Calculated properties

## chlorine impurity at the CSL Σ3 (112)[1-10] symmetric tilt boundary in face-centred cubic iridium, segregation site: most compressed Ir, boundary area per solute atom = 0.72 nm²
r²SCAN results
remark: this method missed its lab check
segregation energy relative to a substitutional site in bulk Ir (negative = favorable segregation): -0.25 eV